Al at the Σ9 (114)[1-10] symmetric tilt grain boundary in fcc Ir (one solute atom per 1.25 nm²) was studied in r2SCAN (remark: not checked against measurements; the parted cell's thin grains changed as it relaxed), where its solute segregation energy at the as-cleaved fracture surface, no redistribution to more stable sites, relative to a substitutional site in bulk Ir (negative means attraction to the surface) equals -0.59 eV.